Computed values

crystal; symmetry; system; method; remark; top zone-centre optical mode [cm^-1]
PbCa₃F₈; Pm-3m, no. 221; -0.8% biaxial strain in the (001) plane; DFT-PBEsol; without LO-TO splitting; 395
Ir₆SiGe; I-42m, no. 121; +0.75% uniaxial strain along [001]; DFT-PBEsol; without LO-TO splitting; 408
Rh₅Ti; Cmmm, no. 65; +2% uniaxial strain along [001], other dimensions held; DFT-r2SCAN; without LO-TO splitting; 249
TlLiGeF₆; P312, no. 149; -; DFT-PBEsol; without LO-TO splitting; 579
SrGeNb₂O₈; C2/m, no. 12; -2% biaxial strain in the (001) plane; DFT-r2SCAN; without LO-TO splitting; 917
ReRh2; Cmcm; +1% biaxial strain in the (010) plane; SevenNet-0 (machine-learned potential); without LO-TO splitting; 197
Sn₆Si₃Ge; R3m, no. 160; at 6 GPa; N12; without LO-TO splitting; 394
VTi₃Zr₂O₂; Imm2, no. 44; -; DFT-HSE06; without LO-TO splitting; 539